When the etch step (*Ge)SiF3 + HF(g) + H2O(g) → *GeH + H2O(g) + SiF4(g) (HF breaking the last Si-Ge back bond, with H2O as the proton's relay) on Ge(111), with one H on each top Ge atom (1.25 nm² cell) is calculated with r²SCAN+rVV10 (remark: other bonds change too), the change in the cell's outward dipole (after the step, with any gaseous product gone, from the surface before the step) is 0.27 e Å.
When the reaction O-GaEt2* + O → O-GaEt(CH2CH2)* + OH (hydrogen abstraction by a radical; following O-H* + GaEt3 → O-GaEt2* + C2H6; the grafted Ga is bonded to one O and one OH of the surface) on hydroxylated α-cristobalite SiO₂(101) (single silanols, 4.9 OH/nm²) (cell area 1.63 nm²) is calculated with r²SCAN+rVV10, the change in the cell's outward dipole (after the step, with any gaseous product gone, from the surface before the step) is -0.01 e Å.
When the etch step (*O)2Si(OH)2 + H2O(g) → (*O)Si(OH)3 + *OH (H2O breaking the Si-O back bond; once the site has reacted with 1 H2O) on amorphous Si2N2O with 1.7 NH2, 3.4 OH and 3.4 NH per nm² (at the Si that starts bonded to O at 1.60, O at 1.63, O at 1.63 and O at 1.63 Å, whose 1.60 Å bond breaks, 1.18 nm² cell) is calculated with r²SCAN+rVV10 (remark: its edge-sharing tetrahedra may be unusually reactive; one patch of a glass that a learned potential made; one site of one small amorphous model; the surface is metastable, as it has a lower form), the change in the cell's outward dipole (with the products adsorbed, from the surface before the step) is 0.02 e Å.
We ran r²SCAN+rVV10 on the etch step *GeF2 + *O + HF(g) + H2O(g) → *GeF2-F + *O-H + H2O(g) (HF splitting its H-F bond over GeF2 and O, with H2O as the proton's relay) on fluorinated rutile GeO₂(110) (5.6 nm⁻² terminal F, 5.6 nm⁻² bridging F) (site Ge initially bonded to O at 1.84, 1.84, 1.86, 1.86 Å and F at 1.92, 1.92 Å, 1.07 nm² cell) (remark: other bonds change too; sensitive to the slab's thickness; the saddle covers only part of the step) and found that its change in the cell's outward dipole (at the transition state, from the surface before the step) is 0.31 e Å.
When the etch step (*Ge)GeH3 → *GeH + GeH2(g) (GeH2 leaving; once the site has reacted with 2 H2) on (2×1) Si₀.₅Ge₀.₅(100) with one hydrogen atom chemisorbed on each atom of the surface dimers (cell area 1.22 nm²) is calculated with r²SCAN+rVV10 (remark: one random arrangement of the alloy; the saddle covers only part of the step), the change in the cell's outward dipole (at the transition state, from the surface before the step) is -0.06 e Å and the Hirshfeld charge of the reacting H atom (at the transition state) is -0.06 e.
When the etch step F2(g) → F (on the site's neighbour Si) + F (on the site's own Si), with the surface's Si-Si parted (the first reaction of F2 near the Si-Si back bond of (*Si)(*SiH)SiF2; once the site has reacted with 1 HF) on Si(110) with a monolayer of H (one on each outermost Si atom) (cell area 1.25 nm²) is calculated with r²SCAN+rVV10, the change in the cell's outward dipole (with the products adsorbed, from the surface before the step) is -0.08 e Å.
We ran r²SCAN+rVV10 on the reaction O-AlMe(OiPr)* + O → O-Al(OiPr)(CH2)* + OH (hydrogen abstraction by a radical; following O-H* + AlMe2(OiPr) → O-AlMe(OiPr)* + CH4; the grafted Al is bonded to one O and one OH of the surface) on hydroxylated α-Al₂O₃(0001), with 15.3 bridging OH per nm² (cell area 1.37 nm²) and found that its change in the cell's outward dipole (after the step, with any gaseous product gone, from the surface before the step) is -0.01 e Å.
When the reaction O-H* + PCl3 → O-PCl2* + HCl (first ligand exchange) on hydroxylated monoclinic HfO2(-111), with 2.3 terminal OH and 2.3 bridging OH per nm² (1.31 nm² cell) is calculated with r²SCAN+rVV10, the change in the cell's outward dipole (after the step, with any gaseous product gone, from the surface before the step) is -0.01 e Å.
When the etch step (*N)3Si(OH) + H2O(g) → (*N)2Si(OH)2 + *NH (H2O breaking the Si-N back bond) on a-Si₃N₄ with 4.3 NH₂/nm² and 4.3 NH/nm² (1.16 nm² slab cell, reaction at the Si with starting bonds of 1.65 Å to O and 1.73, 1.78 and 1.79 Å to N, of which the 1.79 Å one is cleaved) is calculated with r²SCAN+rVV10 (remark: its edge-sharing tetrahedra may be unusually reactive; one patch of a glass that a learned potential made; one site of one small amorphous model; the surface is metastable, as it has a lower form), the change in the cell's outward dipole (with the products adsorbed, from the surface before the step) is 0.01 e Å.
We ran r²SCAN+rVV10 on the reaction Al(CH3)3(g) → Al(CH3)2* + CH3* (dissociative adsorption) at the two atoms of one dimer (bare As and bare As) on β phase of the c(4×4) reconstruction of clean AlAs(001) (middle dimer of its block, 1.28 nm² cell) and found that its change in the cell's outward dipole (at the transition state, from the surface before the step) is 0.46 e Å, its Hirshfeld charge of the reacting Al atom (at the transition state) is 0.47 e, its Hirshfeld charge of the reacting C atom (at the transition state) is -0.18 e and its change in the cell's outward dipole (with the products adsorbed, from the surface before the step) is 0.17 e Å.